Computed values

crystal, symmetry, theory, Ti 3d partial density of states at the Fermi level per eV per Ti atom, Cr 3d partial density of states at the Fermi level per eV per Cr atom, Ru 4d partial density of states at the Fermi level per eV per Ru atom
Ti3CrRu4, P4/mmm, r2SCAN, 0.22, 0.68, 0.19